Crystal	Symmetry	Functional	Remark	Alloy formation enthalpy from the P-6m2 parent compounds Y2Cu2Te and Y2Cu2Se [meV per atom]
hexagonal Cu6Y6Te2Se	P-62m	DFT (LDA)	doubtful: it includes the strain energy of another functional's geometry	7.268